With r2SCAN+rVV10, we obtain for SnSb2Se3S in Pnma a volume of 27.3 Å3/atom.

With r2SCAN meta-GGA, we obtain for YW4B in C2/m a formation energy per atom of -0.11 eV per atom.

Calculations on BaMg3O4 in P4/nmm with r2SCAN meta-GGA yield a volume of 12.6 Å3/atom.

With r2SCAN+rVV10, we obtain for RhZn3As3 in Cmc21 (no spin) a mass density of 6.72 g/cm³, an E_coh per atom of 2.92 eV per atom and a density of states at the Fermi level of 0.234 per eV per atom.